* tetragonal Mg5STe4 (I-4, #82): GGA-PBEsol hole mass (harmonic mean over directions) 0.534 m_e, shear modulus (Hill average) 12.66 GPa, Young's modulus (Hill average) 34.34 GPa, elastic constant C11 53.67 GPa, elastic constant C12 30.87 GPa
* K2TiH5 (P4/mmm): r²SCAN volume 17.6 Å³/atom
* HfV2C2 (R-3m): r²SCAN volume 11.6 Å³/atom
* tetragonal LaAuZn3 (I4mm, #107): GGA-PBEsol lowest optical phonon at the zone centre (negative if imaginary) 59.84 cm⁻¹
* tetragonal Si7C (P-4m2, #115), biaxially strained by -0.5% in the (001) plane: HSE06 (remark: doubtful) theoretical band gap 0.28 eV
* cubic LiNbPtCd (F-43m, #216): rSCAN electron effective mass 0.45 m_e
* hexagonal Cd2MgS3 (P63mc, #186): r2SCAN+rVV10 volume 24.2 Å³/atom
* orthorhombic ScZrNi2 (Amm2, #38): HSE06 (remark: doubtful: it includes the strain energy of another functional's geometry) formation energy -0.47 eV/atom
* BaCa2Br6 (P-31m): LDA formation energy -2.39 eV/atom
* tetragonal WMo2 (P4/mmm, #123): GGA-PBEsol volume 15.4 Å³/atom
* trigonal Pt5Se6Te4 (P3m1, #156), uniaxially strained by +0.75% along [11-20]: r2SCAN+D3(BJ) mean transverse strain -0.305 %
* half-Heusler MgCuSn: GGA-PBEsol resistivity at 300 K 5.5 μΩ cm